Computed values

Calculations on (0001) intrinsic stacking fault of type I1 with an H interstitial in ruthenium (Ru) [P6₃/mmc] with r2SCAN yield a Bader charge of H (on the lowest site in the fault) of -0.22 e, a distance from H to its nearest atom (on the lowest site in the fault) of 1.921 Å, a Bader charge of H (far from the fault) of -0.23 e, a distance from H to its nearest atom (far from the fault) of 1.924 Å and a relaxation volume (far from the fault) of 2.2 Å³. Calculations on a 5-layer stack of WSe2 in AbA CaC BcB CaC AcA stacking (atomic planes listed from the bottom, A/B/C for anions and a/b/c for cations) with LDA (remark: not checked against measurements) yield a valence band maximum relative to the vacuum above of -5.082 eV and a conduction band minimum relative to the vacuum above of -4.112 eV. Calculations on a Fe interstitial defect (Feᵢ) in wurtzite gallium nitride with r²SCAN with HSE06 band edges (remark: a lower state may be missing; less sure for a partly filled d or f shell; an unsure finite-size correction; the host's gap may be too narrow) yield a transition level above valence band (+3/+2) of 0.41 eV and a transition level below conduction band (+3/+2) of 2.80 eV. Calculations on the breaking of the Al-N bond in [Al(OH)₃-NH₂]⁻ (a model cluster for AlN under alkaline conditions) by H₃PO₄ in aqueous solution (3 additional explicit waters, etchant concentration 1 mol/L, via initial coordination of the entering group to the metal) with r²SCAN-D4/SMD//B3LYP-D4 (remark: this method missed its lab check; includes the metal's uptake of water; the metal may hold too few waters) yield a Gibbs energy of the reactant complex relative to the separated reactants (25 °C) of -103.4 kJ/mol, a Gibbs energy of the first transition state relative to the separated reactants (Al-O forms, 25 °C) of -92.5 kJ/mol, a Gibbs energy of the intermediate relative to the separated reactants (with the bond whole and a new group other than water on the metal, 25 °C) of -126.3 kJ/mol, a Gibbs energy of the second transition state relative to the separated reactants (Al-N breaks, 25 °C) of -102.3 kJ/mol and a Gibbs energy of the product complex relative to the separated reactants (25 °C) of -147.2 kJ/mol. Calculations on an added O atom (bonded to 1 H at 0.99 Å, 1 Ga at 1.95 Å and 1 In at 2.25 Å; 4.9 Å into the In0.5Ga0.5As from the interface) at O on As's site with added H (charge 0; 4.4 Å into the In0.5Ga0.5As from the interface) in a stack of Al2O3 on As-terminated In0.5Ga0.5As(001) with HSE06 ΔSCF (remark: atoms' shifts narrowly missed their lab check; one small model of the interface; the alloy is an ordered stand-in; includes this model's interface dipole) yield a core-level O 1s binding-energy shift (relative to the mean line inside the amorphous Al2O3 without the defect) of -1.52 eV. Calculations on an O atom (bonded to 1 In and 2 Ga; 3.57 Å from the defect) at an O vacancy holding two H (charge +2; as one H on metal and a hydroxyl; the missing O was bonded to 2 In and 1 Ga; nearest metals Ga at 1.8 Å, In at 2.1 Å, In at 3.0 Å, Ga at 3.7 Å and Ga at 3.7 Å) in amorphous InGaZnO4 with r2SCAN (remark: such values missed their lab check; a learned potential made the glass; the sign means little, as η is near 1) yield a quadrupole coupling C_Q of ¹⁷O of 3.47 MHz and a field-gradient asymmetry η of 0.98. With LDA, we obtain for the fcc Cu Σ9 (221)[11̄0] symmetrical tilt grain boundary containing Mn (substitutional at Cu site, 1.3 solute atoms/nm²) a magnetic moment of the Mn solute of 3.58 μB. Calculations on the reaction NH2* → NH* + H* (decomposition of an adsorbed fragment; the group's H moves to a surface N atom that is three or more bonds from its site, and its N atom bonds to a surface Al atom that is two bonds from its site) at two bonded surface atoms (Al-NH2 and N-H) on otherwise clean AlN(11-20) (1.07 nm² cell) with rev-vdW-DF2//r²SCAN+rVV10 (remark: r2SCAN+rVV10 missed its lab check on barriers) yield an activation barrier of 1.67 eV and a reverse barrier of 0.16 eV. Calculations on Fe on the In site (Fe(In)) in bixbyite indium oxide (S6-symmetric In site, charge +2, 3 unpaired electrons, no free-carrier scattering) with r²SCAN + T-matrix and Boltzmann transport (remark: this method missed its lab check on dopants that give free carriers; the defect's scattering is probably a little low; leaves out scattering by the defect's spin or reorientation; the change in the bonds probably reaches beyond the atoms calculated) yield a lattice thermal conductivity at 300 K (1e17 defects/cm³) of 13.4 W/(m K), a lattice thermal conductivity at 300 K (1e18 defects/cm³) of 13.4 W/(m K), a lattice thermal conductivity at 300 K (1e19 defects/cm³) of 13.2 W/(m K), a lattice thermal conductivity at 300 K (1e20 defects/cm³) of 12.0 W/(m K) and a lattice thermal conductivity at 300 K (1e21 defects/cm³) of 7.96 W/(m K). With r2SCAN, we obtain for a Ga atom (bonded to 4 O and 1 H; to 4 O without the defect; 1.93 Å from the defect) at an O vacancy holding one H (charge -1; as H on metal; the missing O was bonded to 3 Ga; nearest metals Ga at 1.3 Å, Ga at 1.8 Å, Ga at 2.5 Å, Ga at 3.0 Å and Ga at 3.1 Å) in amorphous Ga₂O₃ (remark: not checked against measurements; a learned potential made the glass; metals trap two of the electrons, and in HSE06 such forms are almost never as stable as charge +1; without the cell's charged background, about 0.2 eV higher per unit of positive charge; with the core hole its sign may differ) an initial-state Ga 1s binding-energy shift (relative to its element's mean in the defect-free film) of 0.28 eV and an initial-state Ga 1s binding-energy shift (relative to the same atom without the defect) of 0.01 eV. With rev-vdW-DF2 on r²SCAN+rVV10 geometries, we obtain for the reaction Si-C + H2 → Si-H + H-C of one molecule with one Si-C bond in hydrogenated amorphous silicon carbide (SiC:H) with 42% H (modelled as Si40C44H60) (mean over 3 typical bonds) (remark: barely checked against measurements; the glass is a bond-switching model; probably about 0.2 eV too low, to judge by coupled cluster on molecules) a transition-state energy (relative to the free gas and the empty glass) of 2.76 eV and an activation barrier (from the molecule's lowest state beside the bond) of 2.73 eV. Calculations on Si–H bond cleavage in SiF₃-H by H2O in aqueous solution (in neat water with 3 additional explicit waters, associative route) with PBE0-D3(BJ)/SMD//B3LYP-D4 (remark: this method missed its lab check; no saddle was found, so a constrained structure stands in for it; in ωB97M-V/SMD it lies below a neighboring minimum, so is no barrier from that side) yield a Gibbs energy of the first transition state relative to the separated reactants (Si-O forms, 25 °C) of 23.9 kJ/mol. With r2SCAN, we obtain for H_i defect in amorphous In-Ga-Zn oxide, cation ratio In:Ga:Zn = 1:1:4 (in charge state -1, bonded as H–O(Zn)3 with O–Zn distances 2.04, 2.04, 2.09 Å, next O 1.59 Å from H) (remark: a learned potential made the glass; this method's wavenumbers just missed their lab check) a harmonic O-H stretch wavenumber of 2951 cm-1, a O-H bond length of 1.002 Å and a Bader charge of H of 0.62 e. With r²SCAN+rVV10, we obtain for the etch step (*O)2SiF2 + HCl(g) → (*O)SiClF2 + *OH (HCl breaking the Si-O back bond) on α-quartz SiO₂(0001) slab terminated with 9.7 fluorine atoms per nm² (A_cell = 1.44 nm²) (remark: charges from the smooth valence density) a total Bader charge of the atoms that came from the gas (at the transition state) of -0.02 e and a total Bader charge of the atoms that came from the gas (with the products adsorbed) of -0.03 e. With PBE0-D3(BJ)/SMD//B3LYP-D4 with 12 explicit outer waters, we obtain for the aqueous-phase ligand exchange between [MoO₂(OH)₂(H₂O)] and C₄H₆O₆ yielding [MoO₂(C₄H₅O₆)(OH)(H₂O)] + H₂O (ligand, in any protonation state: L-tartrate) (remark: not checked against measurements, and ωB97M-V/SMD's mean absolute error on binding constants is 1.8 log units) a log10 of the equilibrium constant at 25 °C of 6.3. With r²SCAN+rVV10, we obtain for polar orthorhombic (Pca21) HfO2 with Al on 12.5% of the cation sites and compensating vacancies on 3.12% of the O sites (stress-free, one quasi-random Hf28Al4O62 cell, uniform polarization reversal with oxygen crossing the cation planes, through Pbcm) (remark: this method missed its lab check; a more distorted form of the stress-free polar phase is lower; real films switch at far lower fields) an intrinsic coercive field from the path's steepest slope (forward) of 19.9 MV/cm and an intrinsic coercive field from the path's steepest slope (backward) of 17.6 MV/cm. Calculations on the dissociative (e,2e) reaction of gas-phase SbHF leading to neutral SbF and the H⁺ ion with r²SCAN-D4//ωB97X-D3(BJ) (remark: not checked against measurements) yield a thermochemical threshold energy at 0 K of 16.14 eV. With rev-vdW-DF2//r²SCAN+rVV10, we obtain for the ligand transfer F* + Si(CH3)3(NMe2) → NMe2* + SiF(CH3)3, which hands NMe2 to a top Hf atom (originally bonded to 5 F and 1 O) on amorphous HfO₂ with 6.7×10¹⁴ F atoms/cm² (1.19 nm² slab cell) (remark: not checked against measurements; one patch of a glass that a learned potential made; the surface is metastable, as it has a lower form) an adsorption energy before reaction (negative if bound) of -0.98 eV, a reaction energy (from the separated reactants to the adsorbed products, before desorption) of -0.29 eV and a reaction energy (from the separated reactants to the separated products, in the surface's lowest form found) of -0.27 eV. With CCSD(T)//ωB97X-D3(BJ), we obtain for the metathesis reaction SiCl₄ + AlH₃ → SiHCl₃ + AlH₂Cl in the gas phase (remark: not checked against measurements) a reaction enthalpy at 298 K of -79.2 kJ/mol. Calculations on dissociative ionization of gas-phase SiFBrI by electron impact to give SiFBr⁺ + I + 2e⁻ with r²SCAN-D4//ωB97X-D3(BJ) (remark: not checked against measurements) yield a thermochemical threshold energy at 0 K of 11.24 eV. With transition-state theory on r²SCAN+rVV10, we obtain for the reaction O-H* + MoO2Br2 → O-MoO2Br* + HBr on amorphous TiO₂ surface bearing 4.1 OH groups per nm² (in-plane cell area 1.46 nm², pressure of the gas 10 Pa) (remark: not checked against measurements; one patch of a glass that a learned potential made) a Arrhenius activation energy of desorption of the gaseous product (250 °C) of 0.39 eV, a log10 of the prefactor of desorption of the gaseous product in s⁻¹ (250 °C) of 15.1 and a log10 of the rate constant of desorption of the gaseous product in s⁻¹ (250 °C) of 11.4. With a collision-limit estimate on ωB97M(2)//PBE0-D3(BJ), we obtain for the gas-phase reaction W(C6H6)(CO)3 → W(CO)3 + C6H6 (remark: not checked against measurements) a log10 of an upper bound on the high-pressure rate constant in s⁻¹ (200 °C) of -21.1, a log10 of an upper bound on the high-pressure rate constant in s⁻¹ (300 °C) of -14.1 and a log10 of an upper bound on the high-pressure rate constant in s⁻¹ (400 °C) of -9.3. With r2SCAN, we obtain for an O atom (bonded to 1 In and 2 Ga; 3.67 Å from the defect) at interstitial H (charge -1; as H on metal; nearest metals In at 1.8 Å, In at 2.0 Å, Ga at 2.8 Å, In at 3.0 Å and In at 3.6 Å) in amorphous indium-gallium oxide (1:2 In:Ga) (remark: not checked against measurements; a learned potential made the glass; usually not the lowest form at this charge; includes a lasting rearrangement of the glass; without the cell's charged background, about 0.2 eV higher per unit of positive charge; with the core hole its sign may differ) an initial-state O 1s binding-energy shift (relative to its element's mean in the defect-free film) of 0.25 eV and an initial-state O 1s binding-energy shift (relative to the same atom without the defect) of -0.24 eV. Calculations on As on the N site (As(N)) in ordered In₀.₁₂₅Al₀.₈₇₅N [Cm] (ordered alloy, Wyckoff position 2a, coordinated by 4 Al at an average distance of 1.94 Å) with DD-RSH-CAM yield a distance from the As atom to its nearest neighbour, Al (charge 0) of 2.29 Å and a displacement of the As atom from the lattice site (charge 0) of 0.10 Å. With ωB97X-D3(BJ), we obtain for the homogeneous gas-phase protolytic reaction between AlH(CH₃)₂ and CH₃OH producing Al(CH₃O)(CH₃)₂ and H₂ a Al-O distance (new bond in the first product) of 1.70 Å, a Al-O Mayer bond order (new bond in the first product) of 1.14, a Hirshfeld charge on the Al in the first product of 0.62 e, a H-H distance (new bond in the second product) of 0.76 Å and a H-H Mayer bond order (new bond in the second product) of 1.00. Calculations on the gas-phase dissociative ionization e⁻ + YCl3(NCMe) → YCl2(NCMe)⁺ + Cl + 2 e⁻ (NCMe: acetonitrile) with B2GP-PLYP-D3(BJ)//ωB97X-D3(BJ) (remark: not checked against measurements) yield a thermochemical threshold energy at 0 K of 10.89 eV. Calculations on the gas-phase dissociative electron attachment e⁻ + InMe(OH2) → In(OH2)⁻ (as loosely held pieces) + CH3 with PBE0-D3(BJ)//ωB97X-D3(BJ) (remark: not checked against measurements) yield a thermochemical threshold energy at 0 K of 1.62 eV. Calculations on La on the Ge site (La(Ge)) in zinc-blende Ge₀.₅Si₀.₅ (ordered structure, charge state -1, off-center La resembling an interstitial–vacancy pair) with r²SCAN + T-matrix (remark: not checked against measurements; the real, disordered material conducts heat much less well; rough, as an atom is too loosely held to be harmonic) yield a resonant phonon-scattering frequency of 0.93 THz. Calculations on the gas-phase dissociative electron attachment e⁻ + Bi(NMe2)2 → Bi(NMe2)⁻ + NMe2 with PBE0-D3(BJ)//ωB97X-D3(BJ) (remark: not checked against measurements) yield a thermochemical threshold energy at 0 K of 0.33 eV. Calculations on the reaction PH₂Br(g) + e⁻ → PHBr⁻(g) + H(g) with CCSD(T)//ωB97X-D3(BJ) (remark: not checked against measurements) yield a thermochemical threshold energy at 0 K of 1.67 eV. Calculations on the reaction MoO2Cl* + H2 → MoHO2* + HCl on amorphous WO3 with 4.1 OH per nm² (a model of tungsten's native oxide), carrying the product of O-H* + MoO2Cl2 → O-MoO2Cl* + HCl (in-plane cell area 1.46 nm²) with ωB97M-V//r²SCAN+rVV10 (remark: not checked against measurements; a lower path may exist; one patch of a glass that a learned potential made; the precursor's own reaction is doubtful) yield a transition-state energy (relative to the separated reactants) of 1.49 eV. Calculations on vanadium on B's site in free-standing monolayer h-BN with r²SCAN+rVV10 (remark: such values missed their lab check) yield a transition level above valence band (+1/0) of 0.73 eV, a transition level relative to the vacuum level (+1/0) of -5.31 eV, a transition level above valence band (0/-1) of 3.74 eV and a transition level relative to the vacuum level (0/-1) of -2.30 eV.